| Crystal | Space group | Case | Functional | Remark | Result |
|---|---|---|---|---|---|
| chalcopyrite CuBSe2 (102) surface | - | - | RPBE | relaxed again to a volume 9% larger than its try's | E_ads of CO (RPBE) -0.64 eV |
| CsK2 | Fd-3m | (111) surface | RPBE | relaxed again to a volume 9% larger than its try's | E_ads of CO (RPBE) -0.11 eV; E_ads of COOH (RPBE) -0.95 eV; RPBE adsorption energy difference (CO minus COOH) 0.85 eV |
| alpha-germanium telluride (11-20) surface | - | - | RPBE | relaxed again to a volume 9% larger than its try's | E_ads of CO (RPBE) -0.01 eV |
| Ba4O3 (0001) surface | R-3m | - | RPBE | - | E_ads of CO (RPBE) -0.96 eV |